First-principles data

Calculations on an antiparallel bilayer of PtSe2 midway between AbC AcB and AbC BaC stacking (under a vertical pressure of 4 GPa, sites lettered from the bottom, anions in capitals) with r²SCAN+rVV10 (remark: not checked against measurements) yield an energy (enthalpy) measured from the AbC AcB registry of 61.02 meV per unit cell and an interlayer separation measured between the facing planes of atoms of 2.691 Å.

With transition-state theory on optB88-vdW//r²SCAN+rVV10, we obtain for the reaction [C4H7O]* + Mo(NtBu)2(NMe2)2 → NMe2* + [C4H7O]Mo(NtBu)2(NMe2)* (Mo(NtBu)2(NMe2)2 = bis(tert-butylimido)bis(dimethylamido)molybdenum) at a full inhibitor layer of butanal (bound by butanal → C4H7O* + ½ H2; 4.0 per nm²), less one molecule per cell, on bare W(110) (1.48 nm² cell, gas at 10 Pa) (remark: not checked against measurements; an unconfirmed saddle; its electronic state is in doubt; with estimated vibrations) a log k (base 10, k in s⁻¹) for the surface reaction from the adsorbed state at 250 °C of -10.7.

Calculations on the gas-phase reaction Al(CH3CH(CH2)CH3)2(N(CH3)2) → Al(CH3CH(CH2)CH2)(CH3CH(CH2)CH3) + HN(CH3)2 with RPBE//PBE0-D3(BJ) (remark: the same calculation in ωB97M-V missed its lab check on main-group barriers) yield an activation enthalpy of an individual reaction step at 298 K of 154.4 kJ mol⁻¹.

Calculations on a surface Al atom (bonded to 3 O, and to F of the adsorbate; 0.2 Å above the adsorbate-free surface's top heavy atom) beside intact adsorbed hexafluorobutadiene on bare α-Al2O3(0001) (coverage 0.73 per nm²) with HSE06 ΔSCF on r²SCAN+rVV10 geometries (remark: its lab check passed, but had no case like this; its calibration, in a metal, may not carry over) yield an Al 2p3/2 binding energy (referenced to the vacuum level of the adsorbate-free surface, calibrated to one measured line) of 78.98 eV.

With optB88-vdW//rev-vdW-DF2, we obtain for SiHCl₂* on Si-terminated HfSi(210) (cell axes b < c < a) (remark: the same calculation in rev-vdW-DF2 missed its lab check) a formation energy referenced to gas-phase HCl, SiH₄ and H₂ of -3.34 eV.

With DFT-HSE06, we obtain for an O vacancy near the interface of orthorhombic Hf0.5Zr0.5O2(100) on amorphous SiO2 (1.8 Å into the orthorhombic Hf0.5Zr0.5O2 from interface 2, at a site bonded to 1 Hf + 2 Zr) (remark: one site in one model; a metastable level; this method missed its lab check) an ε(0/-1) − E_VBM (orthorhombic Hf₀.₅Zr₀.₅O₂) of 5.01 eV, a transition level below conduction band of orthorhombic Hf0.5Zr0.5O2 (0/-1) of 0.55 eV, an E(0/-1) − EV, with EV of amorphous SiO₂ of 5.44 eV, a separation between the amorphous SiO₂ conduction-band edge and the 0/-1 trap level, EC − Et of 2.03 eV, an ε(-1/-2) − E_VBM (orthorhombic Hf₀.₅Zr₀.₅O₂) of 4.91 eV and a transition level below conduction band of orthorhombic Hf0.5Zr0.5O2 (-1/-2) of 0.65 eV.

Calculations on e + AcOH → CH₃ + HOCO+ + 2e (dissociative ionization, gas phase) (parent molecule: acetic acid) with B2GP-PLYP-D3(BJ)//ωB97X-D3(BJ) (remark: this method's mean absolute error is over its lab check's limit) yield a thermodynamic threshold energy at 0 K of 11.94 eV.

Calculations on the CH₃NHC adsorbate on Mo(110) with rev-vdW-DF2 yield a Bader charge on the adsorbate (net) of -0.80 e, an adsorbate-induced work function change, one adsorbate per 1.12 nm² of -0.66 eV and a highest harmonic vibrational frequency of the adsorbate of 3362 1/cm.